crystal	symmetry	case	theory	remark	result
ordered Hf0.5Zr0.5O2	No. 7	substitutional Sr on the Hf site adjacent to substitutional Sc on the Hf site, polar orthorhombic phase, Hf and Zr in alternate (001) planes, charge 0, spin 1/2, about C1 symmetry, nucleus: Hf with 7 O at 2.02 to 2.24 Å, 2.1 Å from the atom with the most spin	PBEsol on HSE06 geometries	a lower, rearranged state exists	site spin magnetisation (Voronoi-cell integration) -0.009 electrons
CoYSi2	No. 63	-	LAK	not checked against measurements	areal ballistic conductance for transport normal to the (111) plane 0.684 ×10¹⁵ S/m²; orientation-averaged ballistic conductance per unit area 0.584 ×10¹⁵ S/m²
zinc-blende SiGe	F-43m	P on Ge's site next to Sb on Si's site, an ordered alloy, charge +1, spin 1/2, about C3v symmetry, nucleus: Si with 4 Ge at 2.38 to 2.40 Å, 6.44 Å from the atom with the most spin, mean of 3 alike	PBEsol on HSE06 geometries	-	site spin magnetisation (Voronoi-cell integration) 0.020 electrons
(110) SrTiO3/SrHfO3 perovskite SL	-	stacking 2/2, all stresses relaxed, Pc structure, pc axes, a no longer than b	PBEsol on r2SCAN+rVV10 geometries	not checked against measurements	mean Z*aa(Sr) 2.52 e; average Sr Born charge Z* parallel to b 2.52 e; average dynamical effective charge of strontium in the c direction 2.53 e; mean Z*aa(Ti) 6.26 e; average Ti Born charge Z* parallel to b 6.26 e; average dynamical effective charge of titanium in the c direction 5.60 e
F diffusion in bulk Rh	-	-	RPBE+D4	the same calculation in r2SCAN missed its lab check	ΔE_sub of F relative to the most stable F state there 0.00 eV; excess energy of the F_Rh–V_Rh defect complex over the most favorable F state there 1.55 eV; interstitial F energy relative to the most stable F site there 1.80 eV
clean AlN(10-10)	-	surface Al atom (bonded to 3 N, and to C of the adsorbate; 0.1 Å above the adsorbate-free surface's top heavy atom) beside reacted AlEt3 (split into C4H10Al (on Al and N) and C2H5 (on Al)), coverage 1.08 × 10¹⁴ cm⁻²	r2SCAN ΔSCF on r2SCAN+rVV10 geometries	its lab check passed, but had no case like this; other products may be lower	Al 2p3/2 CLS relative to the substrate component -0.03 eV; initial-state contribution to the substrate-referenced aluminum 2p3/2 binding-energy shift -0.09 eV; Al 2p3/2 final-state shift vs. the substrate line 0.06 eV
amorphous phase of In-Ga-Zn-O with 2:1:1 cation stoichiometry	-	In atom (with a share of the trapped electrons; neighbours O at 2.14, 2.17, 2.21 and 2.39 Å; H at 2.30 Å; nearest metal Zn at 2.88 Å; 1.89 Å from the defect) at an O vacancy with one H 2.6 Å away (charge -1; as H on metal; the missing O was bonded to 2 In and 2 Zn; the metals nearest to the vacant site are Zn at 1.6 Å, In at 1.9 Å, In at 2.1 Å, Zn at 2.5 Å and Zn at 3.5 Å)	DFT (r2SCAN)	not checked against measurements; a learned potential made the glass; metals trap two of the electrons, and in HSE06 such forms are almost never as stable as charge +1; without the cell's charged background, about 0.2 eV higher per unit of positive charge; with the core hole its sign may differ	initial-state In 1s core-level shift (CLS) from the mean In binding energy in the defect-free film 0.69 eV; In 1s binding energy shift in the initial-state approximation, relative to the same atom without the defect 0.65 eV
antiparallel bilayer of H-WTe2 on SnS2 sliding from AbC AcA to AbC BaB stacking	-	stacking written from the bottom layer up, anion sites capitalized, lattice mismatch fully accommodated by strain	rev-vdW-DF2	not checked against measurements; rough, as the gap is nearly or fully closed; sensitive to the choice of valence shells	interlayer binding energy (in AbC AcA stacking) 21.52 meV/Å²; sliding barrier (out of AbC AcA stacking) 38.02 meV per unit cell; sliding barrier per area (out of AbC AcA stacking) 3.395 meV/Å²; activation energy for interlayer sliding from AbC BaB stacking 5.74 meV per unit cell; peak interlayer shear stress (out of AbC AcA stacking) 656 MPa